First-principles data

sapphire (aluminum oxide), Cr-on-Al substitution (Cr_Al), neutral charge state, spin moment 3 μB, orientationally averaged by HSE06 (partly with r2SCAN force constants) + T-matrix and Boltzmann transport (remark: the same calculation in r2SCAN missed its lab check; leaves out scattering by the defect's spin or reorientation) → lattice thermal conductivity (LTC) with 1 × 10^17 defects/cm^3 at T = 300 K 37.3 W/m·K, lattice thermal conductivity at 300 K for a defect concentration of 1 × 10¹⁸ cm⁻³ 37.3 W/m·K, κph (T = 300 K, n_def = 1 × 10¹⁹ cm⁻³) 37.1 W/m·K, lattice thermal conductivity at 300 K for a defect concentration of 1 × 10²⁰ cm⁻³ 35.4 W/m·K, phonon thermal conductivity at 300 K and a defect density of 1 × 10²¹ cm⁻³ 27.0 W/m·K
3C-silicon carbide, Au-on-C substitution (Au_C), q = +3, defect density 1×10²⁰ cm⁻³, without phonon-carrier scattering by PBEsol (partly with r2SCAN force constants) + T-matrix and Boltzmann transport (remark: the same calculation in r2SCAN missed its lab check on dopants that give free carriers; from a small supercell, whose images affect the defect strongly) → κ_lat at 300 K with the defects modeled as pure mass disorder 153 W/m·K
monoclinic hafnia [P2₁/c], Li-on-Hf substitution (Li_Hf), -3 charge state, 1 × 10²⁰ defects per cm³, excluding scattering by free carriers, isotropic average by r2SCAN + T-matrix and Boltzmann transport (remark: this method missed its lab check on dopants that give free carriers; the host's anharmonic force constants fit less well than usual; rough, as an atom is too loosely held to be harmonic) → κ_lat at 300 K with the defects modeled as pure mass disorder 12.1 W/m·K
bixbyite indium(III) oxide [Ia-3], N-on-O substitution (N_O), charge state +3, 2 unpaired electrons, off-center N, free-carrier scattering neglected by r2SCAN + T-matrix and Boltzmann transport (remark: this method missed its lab check on dopants that give free carriers; the defect's scattering is probably a little low; leaves out scattering by the defect's spin or reorientation; rough, as an atom is too loosely held to be harmonic) → lattice thermal conductivity (LTC) with 1 × 10^17 defects/cm^3 at T = 300 K 13.4 W/m·K, lattice thermal conductivity at 300 K for a defect concentration of 1 × 10¹⁸ cm⁻³ 13.3 W/m·K, κph (T = 300 K, n_def = 1 × 10¹⁹ cm⁻³) 12.3 W/m·K, lattice thermal conductivity at 300 K for a defect concentration of 1 × 10²⁰ cm⁻³ 8.41 W/m·K
zinc-blende boron phosphide [F-43m], Si-on-P substitution (Si_P), q = -1, without phonon-carrier scattering by r2SCAN + T-matrix and Boltzmann transport (remark: this method missed its lab check on dopants that give free carriers; the change in the bonds probably reaches beyond the atoms calculated) → lattice thermal conductivity (LTC) with 1 × 10^17 defects/cm^3 at T = 300 K 473 W/m·K, lattice thermal conductivity at 300 K for a defect concentration of 1 × 10¹⁸ cm⁻³ 472 W/m·K, κph (T = 300 K, n_def = 1 × 10¹⁹ cm⁻³) 470 W/m·K, lattice thermal conductivity at 300 K for a defect concentration of 1 × 10²⁰ cm⁻³ 445 W/m·K, phonon thermal conductivity at 300 K and a defect density of 1 × 10²¹ cm⁻³ 335 W/m·K
aluminum nitride (AlN), In-on-Al substitution (In_Al), 1 × 10²⁰ neutral defects per cubic centimeter by r2SCAN + T-matrix and Boltzmann transport (remark: this method missed its lab check) → phonon thermal conductivity normal to the c-axis at 300 K 139 W/m·K, κL ∥ c at 300 K 140 W/m·K
wurtzite BeO [P63mc], Cr on Be's site, charge -1, 5 unpaired electrons, no free-carrier scattering, 1e20 defects/cm³ by r2SCAN + T-matrix and Boltzmann transport (remark: this method missed its lab check on dopants that give free carriers; the defect's scattering is probably a little low; leaves out scattering by the defect's spin or reorientation) → phonon thermal conductivity normal to the c-axis at 300 K 145 W/m·K, κL ∥ c at 300 K 151 W/m·K
indium phosphide (InP), Li at an interstitial site (Liᵢ), q = +1, defect density 1×10²⁰ cm⁻³, without phonon-carrier scattering by PBEsol (partly with r2SCAN force constants) + T-matrix and Boltzmann transport (remark: the same calculation in r2SCAN missed its lab check on dopants that give free carriers; the defect's scattering is probably a little low) → kL (T = 300 K, boundary scattering length 20 nm) 3.78 W/m·K, kL (T = 300 K, boundary scattering length 100 nm) 8.89 W/m·K, kL (T = 300 K, boundary scattering length 1000 nm) 20.4 W/m·K
cubic boron arsenide [F-43m], Ni-on-B substitution (Ni_B), defect density 1e20 cm-3, -1 charge state, 2 unpaired spins, electron-phonon scattering not included by HSE06 (partly with r2SCAN force constants) + T-matrix and Boltzmann transport (remark: the same calculation in r2SCAN missed its lab check on dopants that give free carriers; leaves out scattering by the defect's spin or reorientation; from a small supercell, whose images affect the defect strongly; rough, as an atom is too loosely held to be harmonic) → κ_lat at 300 K with the defects modeled as pure mass disorder 326 W/m·K, LTC at 300 K with the defect modelled solely by changes in interatomic force constants 85.9 W/m·K
germanium (Ge), substitutional Ga (Ga_Ge), q = -1, defect density 1×10²⁰ cm⁻³, without phonon-carrier scattering by HSE06 (partly with r2SCAN force constants) + T-matrix and Boltzmann transport (remark: the same calculation in r2SCAN missed its lab check on dopants that give free carriers) → κ_lat at 300 K with the defects modeled as pure mass disorder 66.5 W/m·K, LTC at 300 K with the defect modelled solely by changes in interatomic force constants 61.7 W/m·K
MgO [Fm-3m], interstitial N, charge -1, no free-carrier scattering, 1e20 defects/cm³ by HSE06 (partly with r2SCAN force constants) + T-matrix and Boltzmann transport (remark: the same calculation in r2SCAN missed its lab check on dopants that give free carriers; the defect's scattering is probably a little low) → κL (300 K, massless defect, IFC perturbation only) 40.1 W/m·K
gallium arsenide (GaAs), H-on-As substitution (H_As), 1E20 defects/cm3 of charge +2, H relaxes away from the ideal site, phonon scattering by carriers not included by r2SCAN + T-matrix and Boltzmann transport (remark: this method missed its lab check on dopants that give free carriers; the defect's scattering is probably a little low; rough, as an atom is too loosely held to be harmonic) → LTC at 300 K with the defect modelled solely by changes in interatomic force constants 14.0 W/m·K